Computed values

| crystal | symmetry | method | remark | result |
|---|---|---|---|---|
| Hf6CoGa2 | P-62m | r2SCAN meta-GGA | doubtful: two programs disagree under PBEsol | 589 nm extinction coefficient 2.547; 193 nm extinction coefficient 2.050 |
| TiNb2Pt4Al | R-3m | WC | - | computed VBM–CBM gap 0.00 eV |
| Sr5CaCd4 | P4/mmm | PET-OMat-S (machine-learned potential) | without LO-TO splitting | ω_max(Γ) 122 cm-1 |
| Ti5Cu3Pt2 | P3m1 | r2SCAN meta-GGA | - | ΔHf -0.13 eV atom⁻¹ |